First-principles data

| Crystal | Space group | System | Functional | Remark | Result |
|---|---|---|---|---|---|
| aqueous equilibrium [CeF4(H2O)4]⁻ ⇌ [CeF4(OH)(H2O)]²⁻ + 2 H2O + H⁺ | - | - | r²SCAN-D4/SMD//B3LYP-D4 with 12 explicit outer waters | the same calculation in ωB97M-V/SMD missed its lab check; the method's mean absolute error on like measurements is 2.6 log units; Ce's f orbital was held fixed, which can move it by several kJ/mol | acid dissociation constant (pKa) at 25 °C 10.2 |
| the aqueous oxidation of the Si-Si bond of Si(OH)-Si under the dimer of a nine-atom cage cut from Si(100) and capped with H (a cluster model of silicon) by peracetic acid | - | 3 further explicit waters, etchant at 1 mol/L, multistep oxidation | B3LYP-D4/C-PCM | this method missed its lab check | rise in G at 25 °C evaluated between the same two points as the ωB97M-V barrier 79.2 kJ mol⁻¹ |
| 3C-gallium(III) phosphide | - | Mg substitutional on Ga (Mg_Ga), q = -1, n_def = 1 × 10²⁰ cm⁻³, no scattering by free carriers | r²SCAN + T-matrix and Boltzmann transport | this method missed its lab check on dopants that give free carriers; the defect's scattering is probably a little low | lattice thermal conductivity reduction at 300 K 43 %; Δ(1/κ) at 300 K 7.1 m K/kW |
| an adatom of Bi on free-standing monolayer 1T-PtS2 | - | - | HSE | depends on the cell's size; such values missed their lab check | E(0/+) - E_VBM 1.17 eV; E_CBM - E(0/+) 1.51 eV; Fermi-level position of the +1/0 charge-state transition, with the vacuum level as zero -5.84 eV |
| clean Rh(111) | - | surface Rh atom (bonded to 9 Rh, and to Xe of the adsorbate; level with the adsorbate-free surface's top heavy atom) beside reacted XeF2 (split into Xe (on Rh) and 2 × F (on Rh)), surface coverage 1.01 nm⁻² | PBEsol ΔSCF on r²SCAN+rVV10 geometries | its lab check passed, but had no case like this; other products may be lower | Rh 3d5/2 core-level binding energy relative to E_F (calibrated against one experimental peak) 306.78 eV; Rh 3d5/2 binding energy shift relative to the substrate peak -0.44 eV |
| amorphous In-Zn oxide (In:Zn = 1:3) | - | O atom (bonded to 2 In and 2 Zn; 2.94 Å from the defect) at an O vacancy (charge 0; the missing O was bonded to 1 In and 3 Zn; nearest metals Zn at 1.7 Å, Zn at 1.8 Å, In at 2.0 Å, Zn at 2.4 Å and In at 3.3 Å) | HSE06 on r²SCAN geometries | such values missed their lab check; a learned potential made the glass | ¹⁷O quadrupole coupling constant (C_Q) 1.58 MHz |
| HfO2(-111) (monoclinic, hydroxylated, terminal OH 2.3/nm², bridging OH 2.3/nm²) | - | band of the antisymmetric Hf-O stretch of O bonded to three Hf (mixed with the antisymmetric Hf-O stretch of O bonded to two Hf; one mode per cell) at the reacting site after the step O-H* + O-HfCl3* → (O)2HfCl2* + HCl (earlier: HfCl4 binds at O-H and loses Cl as HCl), cell area 1.3 nm² | r²SCAN+rVV10 | the product may have lower forms; less sure, as it couples to atoms that were held | portion of the band attributable to the stated motion 55 % |
| cubic aluminum | Fm-3m | [100] tensile test at a constant confining pressure of 8 GPa, other stresses relaxed, stress and strain measured from the hydrostatically compressed state | r²SCAN | past the first instability in r2SCAN | lateral strain in the [010] direction at 17.5% elongation -3.6 %; lateral strain in the [010] direction at 20% elongation -3.9 %; lateral strain in the [010] direction at 22.5% elongation -4.1 %; lateral strain in the [010] direction at 25% elongation -4.3 %; lateral strain in the [010] direction at 27.5% elongation -4.5 %; lateral strain in the [010] direction at 30% elongation -4.7 % |
| CHCCHCCH on Al/Co-terminated CoAl(110) | - | - | r²SCAN+rVV10//rev-vdW-DF2 | the same calculation in rev-vdW-DF2 missed its lab check; the slab's lower magnetic state isn't used | formation energy with CH4(g) and H2(g) as reference states 5.67 eV |
| the gas-phase addition MoO2Cl2 + H2O → MoO(OH)2Cl2 | - | - | CCSD(T)//ωB97X-D3(BJ) | not checked against measurements; its basis overbinds saddles with such heavy atoms, so the barrier is probably too low | 298 K activation enthalpy for the singlet channel measured from the separated-reactant asymptote 84.0 kJ mol⁻¹ |
| theta-Al2O3 (100) slab model (space group C2/m, 6 cation layers, no substrate) | - | 5 H2O adsorbed per side per 33 Å², (2×1) surface unit cell, indices of the 11.8 × 2.9 × 5.6 Å bulk cell | one-shot HSE06 on r²SCAN+rVV10 orbitals and geometries | this method missed its lab check; some molecules are loosely bound and turn easily; sensitive to the arrangement of H; the k-mesh can miss a band edge | E_vac − E_VBM(bulk) on the side with the higher vacuum level 5.62 eV; E_vac − E_VBM(bulk) on the side with the lower vacuum level 5.59 eV |
| aqueous cleavage of the Si-N bond of Si(NHSiH3)2(OH)-NHSiH3 (a cluster model of silicon nitride) by water (helped by NH4⁺) | - | plus 3 explicit H2O, etchant conc. 1 M, proceeding associatively on a path other than the lowest found | r²SCAN-D4/SMD//B3LYP-D4 | this method missed its lab check; ωB97M-V's Si-N barriers are far below those from measured etch rates | effective activation Gibbs energy at 25 °C (maximum rise above the lowest preceding minimum, reactants included) 94.6 kJ mol⁻¹ |
| amorphous mixed oxide of indium, gallium and zinc in the atomic proportions 3:1:2 | - | O atom (bonded to 2 In and 1 Zn; 2.79 Å from the defect) at an O vacancy holding one H (charge +1; as H on metal; the missing O was bonded to 1 In and 3 Zn; nearest metals Zn at 2.0 Å, In at 2.1 Å, Zn at 2.4 Å, Zn at 2.5 Å and Zn at 3.4 Å) | HSE06 on r²SCAN geometries | such values missed their lab check; a learned potential made the glass | ¹⁷O quadrupole coupling constant (C_Q) 4.86 MHz |
| the gas-phase dissociation AlCl(NHtBu) → Al(NHtBu) + Cl | - | - | B2GP-PLYP-D3(BJ)//ωB97X-D3(BJ) | not checked against measurements | 0 K bond dissociation energy 3.35 eV |
| methylated amorphous SiO2 (a model of SiOCH), with 2.8 Si-CH3 and 1.4 OH per nm² | - | NH3 adsorbed on a full inhibitor layer of acetic acid (bound by AcOH + OH* → C2H3O2* + H2O; 0.7 per nm²), 1.45 nm² cell, gas at 10 Pa | transition-state theory on optB88-vdW//r²SCAN+rVV10 | r2SCAN+rVV10 missed its lab check on layers' densities and losses; one patch of a glass that a learned potential made; the slab may have a lower form | log10 of the equilibrium site occupancy (fraction of sites) by the intact molecule at 250 °C, neglecting reactions -9.7 |
| gas-phase reaction Ta(NtBu)H(NMe2)2 → Ta(NtBu)(NMe2) + HNMe2 | - | - | transition-state theory on ωB97M-V//PBE0-D3(BJ) | not checked against measurements; the saddle lies below the separated products | log10 k∞ (s⁻¹) at 200 °C -18.3; log10 k∞ (s⁻¹) at 300 °C -11.9; log10 k∞ (s⁻¹) at 400 °C -7.4 |